First-principles data

ferroelectric LiNbO3 (space group R3c), W on Li's site | r2SCAN with HSE06 band edges (remark: a further charge may be stable) | highest stable charge state 5 e | lowest stable charge state -1 e
the reaction AlH(N(CH3)3)* → Al(N(CH3)3)* + H* on Pt(111) | rev-vdW-DF2 (remark: this method missed its lab check; a pose with a barely broken bond is lower; the saddle is mainly another motion than the bond's breaking) | activation energy from the adsorbed reactant 0.02 eV
O-site F in amorphous In-Ga mixed oxide ([In]:[Ga] = 1:1), O site originally coordinated by three Ga atoms at 1.85, 1.88 and 2.04 Å | HISS (remark: a learned potential made the glass; not checked against measurements; one site in one model; includes a lasting rearrangement of the glass) | (+/-) charge transition level below the CBM -1.10 eV
pair of neutral N and In atoms in vacuum, lowest state identified, spin-unrestricted SCF | scalar-relativistic Hartree-Fock (remark: unlike r2SCAN's) | net number of unpaired electrons at 1.5 Å 2
Ni substituting for Al at the coincidence interface of NiAl(110) with Ru(0001), one antisite atom per 0.93 nm², matched at 8:15 surface cells, rotated by 30°, Ru strained by -0.2% and -2.2% | r2SCAN meta-GGA (remark: not checked against measurements; an idealized interface, with no sites tried inside the Ru; the conductor would break within itself first) | ΔE_seg (free surface) for an antisite atom moving from a bulk NiAl substitutional site onto the NiAl fracture surface, negative if bound 0.00 eV
polar Pca2₁ ZrO2 with anion-site N at 3.12% and charge-compensating O vacancies at 1.56% of the O sites, (001) thin film biaxially strained by 0%, Zr32O61N2 simulation cell, single-domain state, x_1 along the long axis, x_3 along P measured from fluorite | r2SCAN+rVV10 | clamped-ion piezoelectric coefficient e33 0.63 C/m2 | internal-strain term of e33 -1.89 C/m2 | clamped-ion elastic stiffness constant c33 426 GPa
bare Ru(0001) versus hydroxylated monoclinic ZrO2(-111), with 4.5 bridging OH per nm², initial uptake of tricarbonyl(trimethylenemethane)ruthenium after the inhibitor acetic acid (100 Pa; a full layer wherever it stays), at 10 Pa precursor | transition-state theory on r2SCAN+rVV10 (no better than guessing on published processes) (remark: this method missed its lab check on sticking probabilities; first steps on ideal surfaces, not a film's selectivity; this approach missed its lab check on selectivity; uptake on Ru(0001) is rough; uptake on ZrO2 may be too low) | log10(R_Ru(0001)/R_ZrO2) for uptake at 150 °C -7.1 | log10(R_Ru(0001)/R_ZrO2) for uptake at 250 °C -5.8 | log10(R_Ru(0001)/R_ZrO2) for uptake at 350 °C -4.9
CH3CH2CH2CH3 adsorbed on the Si-terminated C54 TiSi2(111) surface | detailed balance with unit sticking on r2SCAN+rVV10//rev-vdW-DF2 (remark: the same calculation in rev-vdW-DF2 missed its lab check on binding energies) | log10 k_des (s⁻¹) at 200 °C 11.9 | log10 k_des (s⁻¹) at 300 °C 12.4 | log10 k_des (s⁻¹) at 400 °C 12.7
gas-phase reaction SiH3(OSiH3) → SiH3 + OSiH3 | CCSD(T)//PBE0-D3(BJ) (remark: not checked against measurements) | bond dissociation energy at 298 K (as an enthalpy) 537.5 kJ/mol
clean molybdenum (110) surface, reaction Hhfac → hfac* + H* (by O-H scission; Hhfac = hexafluoroacetylacetone (enol)), supercell area of 1.12 nm² | r2SCAN+rVV10 (remark: not checked against measurements) | ΔE_rxn (separated reactants → adsorbed products, surface annealed) -5.06 eV
aminated (001)-oriented monoclinic HfO2 with surface densities of 3.8 nm⁻² for bridging NH2 and 3.8 nm⁻² for bridging OH, C atom (in C5H7O2; bonded to H and 2 C) of reacted acetylacetone (enol) (split into C5H7O2 (on Hf) and H (on N)), 0.95 nm⁻² coverage | r2SCAN on r2SCAN+rVV10 geometries (remark: the surface is metastable, as it has a lower form; other products may be lower) | atoms-in-molecules (AIM) charge on C in the ground state 0.06 e | Q_Bader of C (final state, incl. core-hole charge) -1.22 e | increase in the adsorbate's Bader electron population with the core hole (an overestimate of the charge transfer) 0.18
Si(100)-(2×1):F with one F on each dimer atom, etch step F2(g) → F (on a further Si and a further Si) + F (on a further Si), with the surface's Si-Si parted (the first reaction of F2 near the Si-Si back bond of (*Si)SiF3; once the site has reacted with 2 F2; Ge in place of one of the site's Si neighbours), cell area 1.18 nm² | r2SCAN+rVV10 (remark: this method missed its lab check on barriers; another bond may react more easily; the saddle may be that of another motion) | activation energy from the adsorbed state 0.03 eV | ΔETS (relative to the separated reactants) -0.13 eV | overall activation barrier (maximum energy increase from any state to a subsequent one) 0.03 eV
interstitially incorporated O2 molecule in amorphous indium-zinc oxide (In:Zn molar ratio of 2:1), adjacent to a void, where the charge 0 state is a triplet O2 molecule with no metal bound to either O | DD-PBE0 (remark: a learned potential made the glass; not checked against measurements, and a related check on crystals missed; one site in one model) | (0/2-) charge transition level below the CBM 0.79 eV | (0/-) charge transition level below the CBM 1.09 eV | (-/2-) charge transition level below the CBM 0.49 eV
substitutional Cu at the Si site 2.5 Å below the Ni/Si-terminated NiSi(111) surface, indexed with b < a < c | rev-vdW-DF2 (remark: run without spin, though it may be magnetic) | Cu height above the topmost atoms of the clean surface -2.36 Å | Cu offset from the lattice site 0.12 Å | nearest Cu–Ni separation 2.41 Å | nearest Cu–Si separation 2.57 Å | q_Bader(Cu) 0.04 e | max. host atom displacement 0.33 Å
low-density non-crystalline InGaZnO4 (mass density 5.53 g/cm³), In atom (bonded to 6 O at 2.11 to 2.32 Å), undefected host, quenched structure no. 1 | LAK on r2SCAN geometries (remark: such values missed their lab check, which had only other elements; a learned potential made the glass) | ¹¹⁵In nuclear quadrupole coupling constant (C_Q) -156 MHz
the Si-terminated fluorite NiSi2(111) / 8 C atoms per nm² / Si-terminated fluorite NiSi2(111) junction, listed from the bottom up, close-packed rows parallel, the two leads aligned | r2SCAN + Landauer transport (remark: this method missed its lab check on sharp joins of pure metals; an idealized interface; a lower structure may exist) | resistance-area product 3.18 fΩ m² | ⟨R⟩, average electron reflection probability 64.5 % | Landauer G/A 0.2027 ×10¹⁵ S/m²